r2SCAN run on Sr2BiTaO6 (P21/c) finished: V/N = 14.9 A^3/atom